{"compound": "substitutional O on the N site at the 180° domain wall lying in the (21-30) plane of wurtzite AlN", "system": "IDB*-type domain wall, kink period 2½ cells, stepping by propagation of existing kinks, biaxially strained +2% normal to the polar direction, charge +1, one defect for every 82 Å² of wall", "method": "r²SCAN on r²SCAN+rVV10 geometries", "remark": "not checked against measurements", "intrinsic domain-wall motion barrier (no defect) for the same wall area [eV]": 0.843}
{"compound": "Sc in place of Al paired with O in place of N at the 180° domain wall on (21-30) in wurtzite AlN", "system": "an IDB* with a kink every 2½ cells, whose step moves those kinks, charge +1, defect at (0.333, 0.667, 0) and (0.333, 0.667, 0.5) of the non-polar parent's cell, one defect per 82 Å² of wall", "method": "r²SCAN on r²SCAN+rVV10 geometries", "remark": "not checked against measurements", "intrinsic domain-wall motion barrier (no defect) for the same wall area [eV]": 1.027}
{"compound": "polar orthorhombic Pca2₁ HfO2 with Y on an Hf site paired with a vacant O site at the 180° domain wall on (010)", "system": "same tetragonal distortion in both domains, no polar-layer offset, q = +1, complex at nonpolar parent coordinates (0, 0, 0) and (-0.25, -0.25, 0.25), 3-coordinate O site, 53 Å² of DW per complex, DW motion without O leaving its cation tetrahedron", "method": "HSE06 on r²SCAN+rVV10 geometries", "remark": "not checked against measurements", "intrinsic domain-wall motion barrier (no defect) for the same wall area [eV]": 0.254}
{"compound": "O vacancy at the 180° domain boundary on the (110) plane in polar Pca2₁ Hf0.5Zr0.5O2", "system": "with the tetragonal pattern reversed and the polar layers in register, cations ordered in planes that alternate along c, charge +2, defect at (0.25, 0.25, 0.25) of the non-polar parent's cell, 4-fold O site, one defect per 74 Å² of wall, wall moving with oxygen crossing the cation plane", "method": "r²SCAN+rVV10", "remark": "not checked against measurements; depends on the cell's width", "intrinsic domain-wall motion barrier (no defect) for the same wall area [eV]": 0.245}
{"compound": "a vacancy of N at the 180° domain wall on (10-10) in wurtzite AlN", "system": "the zigzag inversion boundary IDB*, at +2% biaxial strain across the polar axis, charge +1, one defect per 93 Å² of wall, wall moving held flat", "method": "r²SCAN+rVV10", "remark": "not checked against measurements", "intrinsic domain-wall motion barrier (no defect) for the same wall area [eV]": 2.525}
{"compound": "Al in place of Hf paired with a vacancy of O at the head-to-tail 90° domain wall on (011) in polar orthorhombic (Pca21) HfO2", "system": "a twin that exchanges b and c, by the operation (a,c,b), charge +1, defect at (0, 0, 0) and (0.25, -0.25, -0.25) of the non-polar parent's cell, 3-fold O site, one defect per 74 Å² of wall, wall moving with oxygen staying in its cation tetrahedron", "method": "PBEsol on r²SCAN+rVV10 geometries", "remark": "not checked against measurements", "intrinsic domain-wall motion barrier (no defect) for the same wall area [eV]": 0.079}
{"compound": "Zr(Hf) substitutional point defect at the 180° domain wall with (100) wall plane in FE orthorhombic Pca2_1 HfO2", "system": "same tetragonal distortion in both domains, no polar-layer offset, q = 0, defect at nonpolar parent coordinates (0, 0, 0), 51 Å² of DW per defect, DW motion without O leaving its cation tetrahedron", "method": "HSE06 on r²SCAN+rVV10 geometries", "remark": "not checked against measurements; depends on the cell's width", "intrinsic domain-wall motion barrier (no defect) for the same wall area [eV]": 0.337}
{"compound": "O-bound H⁺ at the 180° DW on (110) in o-Hf0.5Zr0.5O2 (Pca2_1)", "system": "with the tetragonal pattern reversed and the polar layers in register, cations ordered in planes that alternate along c, charge +1, defect at (0.25, 0.25, 0.25) of the non-polar parent's cell, 4-fold O site, one defect per 74 Å² of wall, wall moving with oxygen crossing the cation plane", "method": "r²SCAN on r²SCAN+rVV10 geometries", "remark": "not checked against measurements; depends on the cell's width", "intrinsic domain-wall motion barrier (no defect) for the same wall area [eV]": 0.262}
{"compound": "polar orthorhombic Pca2₁ HfO2 with Gd on an Hf site paired with a vacant O site at the 180° domain wall on (010)", "system": "Pbca-like DW, reversed tetragonal mode, in-register polar layers, q = +1, pair at nonpolar parent positions (0, 0, 0) and (0.25, -0.25, 0.25), O site (CN = 3), ADW = 53 Å² per pair, DW motion via the through-cation-plane O path", "method": "PBEsol on r²SCAN+rVV10 geometries", "remark": "not checked against measurements", "intrinsic domain-wall motion barrier (no defect) for the same wall area [eV]": 0.806}
{"compound": "polar orthorhombic Pca2₁ Hf0.5Zr0.5O2 with Al on an Hf site paired with a vacant O site at the 180° domain wall on (100)", "system": "with the tetragonal pattern reversed and the polar layers in register, cations ordered in planes that alternate along c, charge +1, defect at (0, 0, 0) and (-0.25, -0.25, 0.25) of the non-polar parent's cell, 3-fold O site, one defect per 51 Å² of wall, wall moving with oxygen crossing the cation plane", "method": "LDA on r²SCAN+rVV10 geometries", "remark": "not checked against measurements", "intrinsic domain-wall motion barrier (no defect) for the same wall area [eV]": 0.138}
{"compound": "La(Hf) substitutional point defect at the 180° domain wall with (010) wall plane in FE orthorhombic Pca2_1 Hf0.5Zr0.5O2", "system": "tetragonal pattern preserved, polar layers aligned, layered cation ordering alternating along c, charge state -1, defect at (0, 0, 0) in the nonpolar parent cell, one defect per 53 Å² of wall area, wall motion with O remaining inside its cation tetrahedron", "method": "r²SCAN on r²SCAN+rVV10 geometries", "remark": "not checked against measurements", "intrinsic domain-wall motion barrier (no defect) for the same wall area [eV]": 0.158}
{"compound": "polar orthorhombic Pca2₁ HfO2 with La on an Hf site paired with a vacant O site at the 180° domain wall on (100)", "system": "with the tetragonal pattern reversed and the polar layers in register, charge +1, defect at (0, 0, 0) and (-0.25, -0.25, -0.25) of the non-polar parent's cell, 3-fold O site, one defect per 51 Å² of wall, wall moving with oxygen crossing the cation plane", "method": "HSE06 on r²SCAN+rVV10 geometries", "remark": "not checked against measurements", "intrinsic domain-wall motion barrier (no defect) for the same wall area [eV]": 0.097}
{"compound": "substitutional Si on the Al site at the 180° domain wall lying in the (10-10) plane of wurtzite AlN", "system": "zigzag IDB* held planar during migration, -2% biaxial strain normal to the polar axis, one defect in charge state +1 per 92 Å² of boundary", "method": "r²SCAN on r²SCAN+rVV10 geometries", "remark": "not checked against measurements", "intrinsic domain-wall motion barrier (no defect) for the same wall area [eV]": 3.798}
{"compound": "N(O) substitutional point defect at the 180° domain wall with (010) wall plane in FE orthorhombic Pca2_1 HfO2", "system": "3-coordinate O site, defect at (0.25, 0.75, 0.25) of the nonpolar prototype cell, charge state -1, one per 53 Å² of a Pbca-type wall that reverses the tetragonal pattern, keeps polar-layer registry and moves with O crossing the cation plane", "method": "r²SCAN on r²SCAN+rVV10 geometries", "remark": "not checked against measurements", "intrinsic domain-wall motion barrier (no defect) for the same wall area [eV]": 0.856}
{"compound": "proton bound to O at the head-to-tail 90° domain wall on (011) in polar orthorhombic (Pca21) HfO2", "system": "a twin that exchanges b and c, by the operation (a,c,b), charge +1, defect at (0.25, 0.75, 0.75) of the non-polar parent's cell, 3-fold O site, one defect per 74 Å² of wall, wall moving with oxygen staying in its cation tetrahedron", "method": "r²SCAN+rVV10", "remark": "not checked against measurements", "intrinsic domain-wall motion barrier (no defect) for the same wall area [eV]": 0.069}
{"compound": "wurtzite AlN with Sc on an Al site paired with a vacant N site at the 180° domain wall on (10-10)", "system": "IDB* zigzag wall, q = +1, defect sites (0.333, 0.667, 0) and (0.333, 0.667, -0.5) in the paraelectric reference cell, 93 Å² of wall per defect, wall kept planar as it moves", "method": "r²SCAN on r²SCAN+rVV10 geometries", "remark": "not checked against measurements", "intrinsic domain-wall motion barrier (no defect) for the same wall area [eV]": 3.110}
{"compound": "Sr(Hf) substitutional point defect at the 180° domain wall with (100) wall plane in FE orthorhombic Pca2_1 HfO2", "system": "with the tetragonal pattern reversed and the polar layers in register, charge -2, defect at (0, 0, 0) of the non-polar parent's cell, one defect per 51 Å² of wall, wall moving with oxygen crossing the cation plane", "method": "r²SCAN+rVV10", "remark": "not checked against measurements", "intrinsic domain-wall motion barrier (no defect) for the same wall area [eV]": 0.097}
{"compound": "O vacancy at the 180° domain boundary on the (100) plane in polar Pca2₁ HfO2", "system": "tetragonal order retained and polar layers in registry across the DW, defect charge 0, site (0.25, 0.25, 0.25) of the nonpolar reference cell, O site coordination 4, 1 defect/51 Å² of DW, DW propagation by intra-tetrahedral O displacement", "method": "PBEsol on r²SCAN+rVV10 geometries", "remark": "not checked against measurements; depends on the cell's width", "intrinsic domain-wall motion barrier (no defect) for the same wall area [eV]": 0.321}
{"compound": "Yb(Hf) substitutional point defect at the 180° domain wall with (010) wall plane in FE orthorhombic Pca2_1 Hf0.5Zr0.5O2", "system": "with tetragonal displacements inverted across the wall and no slip of the polar layers, giving local Pbca order, alternating cation planes normal to c, charge state -1, defect occupying (0, 0, 0) in reduced coordinates of the nonpolar parent, 53 Å² of wall per defect, wall motion taking oxygen across the cation plane", "method": "r²SCAN on r²SCAN+rVV10 geometries", "remark": "not checked against measurements", "intrinsic domain-wall motion barrier (no defect) for the same wall area [eV]": 0.774}
{"compound": "wurtzite GaN with a gallium vacancy at a 180° domain wall on the (10-10) plane", "system": "IDB* zigzag wall, q = -3, 99 Å² of wall per defect, wall kept planar as it moves", "method": "r²SCAN+rVV10", "remark": "not checked against measurements", "intrinsic domain-wall motion barrier (no defect) for the same wall area [eV]": 3.439}
{"compound": "Hf in place of Al at the 180° domain wall on (21-30) in wurtzite AlN", "system": "an IDB* with a kink every 2½ cells, whose step moves those kinks, charge +1, one defect per 123 Å² of wall", "method": "r²SCAN on r²SCAN+rVV10 geometries", "remark": "not checked against measurements", "intrinsic domain-wall motion barrier (no defect) for the same wall area [eV]": 1.519}
{"compound": "substitutional Cr on the Al site at the 180° domain wall lying in the (21-30) plane of wurtzite AlN", "system": "kinked IDB*, kink spacing 2½ cells, migrating by kink motion, charge state 0, one defect per 82 Å² of wall", "method": "LDA on r²SCAN+rVV10 geometries", "remark": "not checked against measurements", "intrinsic domain-wall motion barrier (no defect) for the same wall area [eV]": 0.977}
{"compound": "Y(Hf) substitutional point defect at the 180° domain wall with (010) wall plane in FE orthorhombic Pca2_1 Hf0.5Zr0.5O2", "system": "with the tetragonal pattern kept and the polar layers in register, cations ordered in planes that alternate along c, at -2% biaxial strain across the polar axis, charge -1, defect at (0, 0, 0) of the non-polar parent's cell, one defect per 53 Å² of wall, wall moving with oxygen staying in its cation tetrahedron", "method": "r²SCAN+rVV10", "remark": "not checked against measurements", "intrinsic domain-wall motion barrier (no defect) for the same wall area [eV]": 0.116}
{"compound": "polar orthorhombic Pca2₁ ZrO2 with Y on an Zr site paired with a vacant O site at the 180° domain wall on (100)", "system": "with the tetragonal pattern reversed and the polar layers in register, charge +1, defect at (0, 0, 0) and (-0.25, -0.25, 0.25) of the non-polar parent's cell, 3-fold O site, one defect per 51 Å² of wall, wall moving with oxygen crossing the cation plane", "method": "PBEsol on r²SCAN+rVV10 geometries", "remark": "not checked against measurements", "intrinsic domain-wall motion barrier (no defect) for the same wall area [eV]": 0.086}